DFT results

pair of neutral Rb and Bi atoms in vacuum, pair energy minus the sum of the isolated-atom energies, lowest state found; scalar-relativistic ωB97M-V (remark: not checked against measurements); interaction energy at a separation of 0.8 Å: 721.9 eV; interaction energy at a separation of 0.9 Å: 450.4 eV; interaction energy at a separation of 1 Å: 289.5 eV